| compound | space group | system | theory | remark | result |
|---|---|---|---|---|---|
| HfO2 | Pca2_1 | Mg_Hf–Mg_Hf, charge -1, spin 1/2, about C1 symmetry, nucleus: O with 1 O at 1.33 Å, 2 Mg at 2.25 to 2.30 Å and 1 Hf at 2.50 Å, 1.33 Å from the atom with the most spin | HSE06 | this charge is never the stable one; the electron may be partly the host's own | oxygen-17 hyperfine interaction tensor eigenvalue closest to zero 41.6 MHz; intermediate-magnitude principal value of the ¹⁷O hyperfine tensor 44.9 MHz; ¹⁷O principal hyperfine coupling constant (largest in magnitude) -182 MHz; core contribution to the ¹⁷O Fermi contact term 60.8 MHz |
| diffusion of the pair of substitutional As and a vacancy on Si sites along the (101) twin boundary in MnP-type NiSi | - | - | r²SCAN | not checked against measurements | defect formation energy at the boundary minus that of the same defect in bulk NiSi -0.05 eV |
| 5-atom Pd cluster adsorbed on Si(111) whose top Si atoms each carry one CH3 | - | energetically preferred flat adsorption geometry | r2SCAN+rVV10 | an atom lies within the surface; the lowest form lies wholly beneath the top layer; the flat form isn't level | min. d(Pd–Pd), intracluster 2.85 angstrom; d_min(Si_surf) 2.27 angstrom; cluster net spin magnetic moment from Hirshfeld analysis 0.0 Bohr magnetons; metal–support adhesion energy of the whole cluster, with the free cluster held in its adsorbed shape (positive if bound) 13.50 eV |
| held-flat layered hexagonal AlN with O on the anion sublattice (6.25% of sites) and compensating vacancies on the cation sublattice (2.08% of sites) | - | clamped to the wurtzite phase's (0001) plane at +2% biaxial strain, Al47N45O3 cell | PBEsol | not checked against measurements | energy relative to the wurtzite film 227.7 meV per formula unit |
| RuO2 (110) surface, no adsorbates | - | etch step *Ru + *OH + HF(g) → *Ru-F + H2O(g) (HF turning OH into H2O; once the site has reacted with 1 HF), cell area 1.18 nm² | r2SCAN+rVV10 | r2SCAN+rVV10's magnetism here may be an artefact | ZPVE correction to the adsorption energy before reaction 0.08 eV; ZPE correction to the reaction energy (separated reactants → separated products) -0.02 eV |
| amorphous phase of MgSiO3 | - | reaction Mg-O + H2 → Mg-H + H-O of one molecule with one Mg-O bond, for one 1.91 Å bond chosen for a low-energy transition state, attacked Mg bonded to 5 O, leaving O bonded to 1 Si and 2 Mg at 88° and 170° to that bond | r2SCAN+rVV10 | a learned potential made the glass; other bonds change too | change in zero-point energy on forming the prereaction complex from the gas-phase molecule and the empty glass 0.08 eV |
| tmm adsorbed on Al/Cu-terminated η2-CuAl(001) (axes b < c < a) | - | tmm: trimethylenemethane | r2SCAN+rVV10//rev-vdW-DF2 | the same calculation in rev-vdW-DF2 missed its lab check | formation energy relative to CH4(g) and H2(g) 2.68 eV |
| unsupported 6-cation-layer ZrO2 (101) slab cleaved from the tetragonal P42/nmc phase | - | indices based on a 3.6 × 3.6 × 5.2 Å cell, adsorbate-free, 1 Sn on the Zr sublattice per 45 Å² cell, dopants at surface cation sites | LDA on r2SCAN+rVV10 geometries | not checked against measurements | solution energy (taking up rutile SnO2 and giving off monoclinic ZrO2) 0.180 eV per Sn; vacuum-level step change ΔΔE_vac (doped minus undoped, dopant side minus opposite side) -0.01 eV |
| zincblende GaAs | - | point defect Cl_i, defect charge +1, concentration 1e20 cm⁻³, carrier-phonon scattering not included | PBEsol (partly with r2SCAN force constants) + T-matrix and Boltzmann transport | the same calculation in r2SCAN missed its lab check on dopants that give free carriers; the defect's scattering is probably a little low; from a small supercell, whose images affect the defect strongly; rough, as an atom is too loosely held to be harmonic | lattice thermal conductivity suppression (1 − κ_L/κ_L,0) at 300 K 46 %; 300 K thermal resistivity rise due to defects 24 m K/kW |
| non-crystalline In–Ga–Zn oxide with [In]:[Ga]:[Zn] = 3:2:1 | - | O atom (bonded to 2 In and 1 Ga; 3.55 Å from the defect) at an O vacancy (charge +2; the missing O was bonded to 2 In, 1 Ga and 1 Zn; nearest metals In at 2.4 Å, In at 2.5 Å, Ga at 2.6 Å, Zn at 2.9 Å and Zn at 3.0 Å) | HSE06 on r2SCAN geometries | such values missed their lab check; a learned potential made the glass | NQCC C_Q for ¹⁷O 4.19 MHz |
| amorphous indium-zinc oxide (2:1 In:Zn) | - | O atom (bonded to 4 In; 3.00 Å from the defect) at an O vacancy holding one H (charge +1; as H on metal; the missing O was bonded to 3 In and 1 Zn; nearest metals In at 1.9 Å, In at 2.3 Å, In at 2.3 Å, Zn at 2.7 Å and In at 3.3 Å) | r²SCAN | not checked against measurements; a learned potential made the glass; without the cell's charged background, about 0.2 eV higher per unit of positive charge; with the core hole its sign may differ | initial-state oxygen 1s core-electron binding energy minus its mean value in the film without defects 0.28 eV; initial-state ΔBE(O 1s) vs. the same atom without the defect 0.01 eV |
| amorphous Ga-Zn oxide (Ga:Zn = 1:1) | - | O atom (bonded to 1 Ga and 3 Zn; 3.63 Å from the defect) at interstitial H (charge -1; as H on metal; nearest metals Zn at 1.7 Å, Ga at 1.8 Å, Zn at 2.6 Å, Ga at 2.7 Å and Zn at 2.7 Å) | HSE06 on r2SCAN geometries | such values missed their lab check; a learned potential made the glass; usually not the lowest form at this charge | NQCC C_Q for ¹⁷O -3.81 MHz |
| amorphous phase of HfSiO4 | - | reaction Si-O + HBr → Si-Br + H-O of one molecule with one Si-O bond, one representative site, d(Si–O) = 1.62 Å, ∠Si–O–Si = 138°, attacked Si bound to 4 O, leaving O to 2 Si | r2SCAN on r2SCAN+rVV10 geometries | not checked against measurements; a learned potential made the glass; the search is unsure in glasses with a metal | energy of the pre-reaction complex relative to the gas-phase molecule and the bare glass 0.58 eV |
| bare AlN(10-10) | - | C atom (in C2H5; bonded to 3 H and C) of the adsorbed product of the step ZnEt2 → ZnEt* + Et*, coverage 1.08 per nm² | PBEsol ΔSCF on r2SCAN+rVV10 geometries | not checked against measurements; the product may have lower forms | C 1s binding energy shift vs. C bonded to 3 H and C in gas-phase DEZ -0.89 eV |
| Sc/F co-doped BaZrO3 perovskite (1 Sc replacing Zr and 1 F replacing O per 8 f.u.) | - | configuration: lowest-energy found, stress: none, space group: Pm, axes: pseudocubic (a ≤ b ≤ c) | LDA | not checked against measurements; the cell is polar, so this may be a frozen ferroelectric's response; includes local shifts around the defects | formal-charge ionic polarization 2.0 μC/cm² |
| reaction RhF5* → RhF4* + F* on Si-terminated MnP-type RhSi(011) (axes b < a < c) precovered with 7.6 F per nm² | - | A = 1.58 nm² | RPBE//rev-vdW-DF2 | the surface itself rearranges; an adsorbed state may be short-lived; the layer rearranges into a higher form than its reference, and a lower one may exist; the search may have missed a lower arrangement of the layer | reverse activation energy relative to the separately adsorbed products 3.34 eV |